Calculated properties

## bare Rh(111), Cl atom (in Cl3Si; bonded to Si, and to Rh of the surface; one of 2 alike) of reacted SiCl4 (split into Cl3Si (on Rh) and Cl (on Rh)), coverage 1.01 per nm²
r²SCAN+rVV10 results
remark: other products may be lower
d_Cl-Si: 2.15 Å
r(Cl_ads–Rh_surf): 2.53 Å
perpendicular height above the outermost heavy atom of the adsorbate-free substrate: 2.6 Å